θ-Al2O3, substitutional Hf on the Al site adjacent to an Al vacancy defect, charge +1, spin 3/2, on the Al site with 4 O at a mean 1.77 Å and the Al site with 4 O at a mean 1.77 Å, about Cs symmetry, nucleus: O with 3 Al at 1.76 to 1.89 Å, 2.46 Å from the atom with the most spin, mean of 2 alike
functional: HSE06
remark: the ground state is unsure
¹⁷O principal hyperfine coupling constant (smallest in magnitude): -3.17 MHz
principal component of A(¹⁷O) with the second-largest magnitude: -3.32 MHz
¹⁷O HFC principal value A_ii (greatest in magnitude): -21.5 MHz
A_iso^core(¹⁷O): 4.95 MHz

monoclinic HfO2, substitutional C on the O site adjacent to substitutional Sr on the Hf site, charge -1, spin 1/2, on the O site with 3 Hf at a mean 2.08 Å, about C1 symmetry, nucleus: O with 3 Hf at 2.04 to 2.15 Å, 2.71 Å from the atom with the most spin
functional: HSE06
¹⁷O principal hyperfine coupling constant (smallest in magnitude): -5.89 MHz
principal component of A(¹⁷O) with the second-largest magnitude: -6.25 MHz
¹⁷O HFC principal value A_ii (greatest in magnitude): -19.1 MHz
A_iso^core(¹⁷O): 3.32 MHz

monoclinic Ga2O3, substitutional K on the Ga site, charge +1, spin 3/2, on the Ga site with 4 O at a mean 1.84 Å, about C1 symmetry, nucleus: O with 2 Ga at 1.86 to 1.88 Å and 1 K at 2.31 Å, 3.84 Å from the atom with the most spin
functional: HSE06
remark: a lower, rearranged state exists
¹⁷O principal hyperfine coupling constant (smallest in magnitude): 16.2 MHz
principal component of A(¹⁷O) with the second-largest magnitude: 16.7 MHz
¹⁷O HFC principal value A_ii (greatest in magnitude): -92.2 MHz
A_iso^core(¹⁷O): 30.7 MHz

ordered Hf0.5Zr0.5O2 in Pc, no. 7, substitutional F on the O site adjacent to substitutional Ti on the Hf site, polar orthorhombic phase, Hf and Zr in alternate (001) planes, charge 0, spin 1/2, on the O site with 2 Hf and 1 Zr at a mean 2.11 Å, about C1 symmetry, nucleus: O with 1 Ti at 2.10 Å, 1 Hf at 2.11 Å and 2 Zr at 2.14 to 2.24 Å, 2.1 Å from the atom with the most spin
functional: HSE06
¹⁷O principal hyperfine coupling constant (smallest in magnitude): 4.25 MHz
principal component of A(¹⁷O) with the second-largest magnitude: -4.43 MHz
¹⁷O HFC principal value A_ii (greatest in magnitude): 5.16 MHz
A_iso^core(¹⁷O): 1.06 MHz

monoclinic ZrO2, substitutional Al on the Zr site adjacent to substitutional N on the O site, charge +3, spin 1/2, on the O site with 3 Zr at a mean 2.09 Å, about C1 symmetry, nucleus: O with 1 N at 1.30 Å and 2 Zr at 2.18 to 2.40 Å, 1.3 Å from the atom with the most spin
functional: HSE06
¹⁷O principal hyperfine coupling constant (smallest in magnitude): 16.3 MHz
principal component of A(¹⁷O) with the second-largest magnitude: 18.5 MHz
¹⁷O HFC principal value A_ii (greatest in magnitude): -110 MHz
A_iso^core(¹⁷O): 33.6 MHz

low quartz (SiO2), substitutional Sn on the Si site adjacent to substitutional Sn on the Si site, charge -1, spin 1/2, about C1 symmetry, nucleus: O with 1 Si at 1.59 Å and 1 Sn at 1.95 Å, 3.57 Å from the atom with the most spin
functional: HSE06
remark: a lower, rearranged state exists
¹⁷O principal hyperfine coupling constant (smallest in magnitude): -78.9 MHz
principal component of A(¹⁷O) with the second-largest magnitude: -79.3 MHz
¹⁷O HFC principal value A_ii (greatest in magnitude): -97.5 MHz
A_iso^core(¹⁷O): 3.33 MHz